First-principles data

Crystal; Space group; Case; Theory; Remark; Largest principal self-force constant with all other atoms frozen [eV/Å²]; Self-force constant along the middle principal axis with the rest of the lattice frozen [eV/Å²]; on-site IFC (softest axis, other atoms fixed) [eV/Å²]
diamond-cubic germanium; -; Oᵢ–P_Ge center, at the measured lattice, charge +1, Cs symmetry, atom: the defect's O, with 1 P and 1 Ge as neighbours; DFT (r2SCAN); -; 45.2; 4.49; 0.90
4H-SiC; P63mc; Mg on Si's site next to interstitial F, 4H polytype, charge 0, Cs symmetry, atom: the defect's Mg, with 1 F, 4 C and 3 Si as neighbours; DFT (r2SCAN); -; 23.8; 19.3; 11.1
diamond cubic silicon; Fd-3m, cubic; Feᵢ–B_Si center, charge +1, Cs but nearly C3v symmetry, atom: the defect's B, with 4 Si and 1 Fe as neighbours; DFT (r2SCAN); -; 13.6; 9.83; 8.73
2H-molybdenum disulphide; P6₃/mmc, hexagonal; P_S–N_S center, 2H polytype, at the measured lattice, charge 0, C3v symmetry, atom: the defect's N, with 3 Mo and 1 P as neighbours; DFT (r2SCAN); the structure may be metastable in r2SCAN; 20.5; 20.1; 11.7
wurtzite ZnO; P63mc; Si on Zn's site next to Sn on Zn's site, charge +2, Cs symmetry, atom: the defect's Si, with 4 O as neighbours; DFT (r2SCAN); -; 42.7; 40.6; 36.8
ordered Hf₀.₅Zr₀.₅O₂; Pc, monoclinic; Sr_Hf–C_O center, polar orthorhombic phase, Hf and Zr in alternate (001) planes, charge -2, at a 4-fold site of O, C1 symmetry, atom: the defect's C, with 1 O, 2 Zr, 1 Hf and 1 Sr as neighbours; DFT (r2SCAN); -; 31.1; 14.8; 11.1
diamond (carbon); -; O_C–N_C center, charge -1, Cs symmetry, atom: the defect's N, with 3 C as neighbours; DFT (r2SCAN); -; 54.0; 49.7; 28.7
wurtzite gallium nitride; -; Fᵢ–S_N center, charge 0, Cs symmetry, atom: the defect's F, with 3 Ga, 5 N and 1 S as neighbours; DFT (r2SCAN); -; 15.1; 14.5; 11.0
wurtzite aluminum nitride; P6₃mc, hexagonal; N_Al defect, charge +3, Cs symmetry, atom: the defect's N, with 3 N as neighbours; DFT (r2SCAN); -; 46.6; 38.8; 23.5
CaF₂ (calcium fluoride); Fm-3m, cubic; O_F–O_F center, charge +1, D2h symmetry, atom: the other of the defect's two O, with 1 O, 4 Ca and 4 F as neighbours; DFT (r2SCAN); -; 41.6; 8.55; 2.34